Ti$_2$ZnAl$_3$ (space group No. 194) | PBEsol | frequency of the lowest Γ-point optical mode (negative values denote imaginary frequencies): 86.45 cm-1 | ρ$_{ab}$ (phonon-limited, 300 K): 48.63 μΩ·cm | ρ$_c$ (phonon-limited, 300 K): 31.77 μΩ·cm | electron-phonon mass enhancement parameter λ: 0.213 | mean free path of electrons at 300 K: 5.798 nm
Cu₂WNbTa₂ (space group Cmmm) | rev-vdW-DF2 | D(E) averaged from about 0.2 eV below to about 0.2 eV above E$_F$: 0.626 states/eV per atom
BaMg$_2$O$_3$ (space group No. 71) | DD-r2SCANH | theoretical lowest direct bandgap: 6.334 eV
lead diselenide (space group No. 205) | HSE06 | volume: 31.6 Å³ per atom
GeSi5 (space group Cmc21) | HSE06 | theoretical lowest direct bandgap: 1.096 eV
Rb$_2$KAlF$_6$ (space group No. 164) | PBEsol (remark: doubtful) | harmonic average of the effective mass of holes over crystal directions: 9.274 mₑ
anti-CdI2-type dititanium oxide, -1% [1-100] uniaxial strain | GFN1-xTB (tight binding) | volume: 12.5 Å³ per atom
NiCuAg3 (space group Cm), at 8 GPa | r2SCAN (remark: without LO-TO splitting) | highest optical phonon frequency at Γ: 221 cm-1